Simulation summary

| Crystal | Space group | Case | Method | Remark | Result |
|---|---|---|---|---|---|
| O replacing N in the TaN(001)/m-HfO2(001)/TaN(001) MIM stack | - | in the electrode, 4.3 Å from interface 1, coordinated by 6 Ta, 7.5×10¹³ cm⁻² | hybrid DFT (HSE06) | one site in one model; unstable Bader basins | Bader effective charge of the O atom (negative = electrons gained) -1.44 e |
| hydroxylated β-Ga2O3(010), with 5.8 terminal OH and 5.8 bridging OH per nm² | - | Cl atom (in Cl3Hf; bonded to Hf; accepting an H bond from O) of the adsorbed product of the step O-H* + HfCl4 → O-HfCl3* + HCl, coverage 0.73 per nm² | r2SCAN+rVV10 | the product may have lower forms | chlorine–hafnium bond length 2.44 Å; H···A hydrogen-bond length (accepted from O) 2.38 Å; z coordinate relative to the highest non-hydrogen atom of the slab without adsorbate 0.4 Å |
| a-InGaZnO (In:Ga:Zn = 1:1:2) | - | O atom (bonded to 2 Ga; to 3 Ga without the defect; 1.70 Å from the defect) at interstitial H (charge -1; as a hydroxyl; nearest metals Zn at 2.3 Å, Zn at 2.4 Å, In at 2.5 Å, Ga at 2.6 Å and Ga at 2.8 Å) | HSE06 on r2SCAN geometries | such values missed their lab check; a learned potential made the glass; it may ionize in a larger cell; metals trap two of the electrons, and in HSE06 such forms are almost never as stable as charge +1 | C_Q (e²qQ/h) of ¹⁷O -4.73 MHz |
| fluorinated monoclinic ZrO2(-111) (restructured, F-bearing) after a surface uptake of 6.0 HF nm⁻² | - | 1.33 nm² surface cell | r2SCAN+rVV10 | a rebuilt layer, which a real surface needn't reach | HOMO level of the slab's upper half relative to vacuum -9.05 eV; vacuum-referenced CBM projected on the upper half of the slab -4.65 eV |
| isolated neutral B–Pt diatomic system | - | lowest-energy state found, with respect to the isolated atoms | scalar-relativistic LDA | not checked against measurements | V(r = 0.5 Å) 609.4 eV; V(r = 0.6 Å) 341.7 eV; V(r = 0.7 Å) 197.8 eV |
| amorphous Si2N2O functionalized with NH2 at 1.7/nm², OH at 3.4/nm² and NH at 3.4/nm² | - | reaction Ru(tmm)(CO)3 → Ru(tmm)(CO)2* + CO (Ru(tmm)(CO)3 = tricarbonyl(trimethylenemethane)ruthenium), 1.18 nm² supercell | rev-vdW-DF2//r2SCAN+rVV10 | not checked against measurements; its edge-sharing tetrahedra may be unusually reactive; one patch of a glass that a learned potential made; the slab has a lower form | reaction energy from the separated reactants to the adsorbed products 0.70 eV; ΔE_rxn (separated reactants → separated products) 0.90 eV; product desorption energy 0.20 eV |
| wurtzite CdS | P6_3mc, no. 186 | As(S) | hybrid DFT (HSE06) | not checked against measurements | E_ZPL (electron capture, initial charge 0) 1.22 eV; reorganisation energy λ for electron capture by a centre of charge 0 0.46 eV; mean phonon energy of the q → q − 1 electron-capture transition with q = 0 23 meV; lower bound on the electron–phonon coupling strength (Huang–Rhys S) for electron capture at defect charge 0 19.7; classical barrier height Eb for radiationless electron capture at defect charge 0 0.32 eV; vertical emission energy for radiative electron capture by the 0 state 0.76 eV |
| Ge | Fd-3m | interstitial Pt at the extrinsic stacking fault on (111), charge 0, relative to its lowest site in the bulk | HSE06 on r2SCAN geometries (VASP) | not checked against measurements | site energy at 1.7 Å from the fault center with 6 Ge neighbors -0.154 eV |